Crystal	Symmetry	System	Functional	Closest S-Ti contact [Å]	Closest S-Si contact [Å]	d(S–V_Si) with the vacancy at the nearest ideal Si site [Å]
titanium monosilicide	Pnma, No. 62	S bound to the Si vacancy, sulfur with 7 Ti and 2 Si in its coordination shell	r2SCAN	2.45	2.58	0.13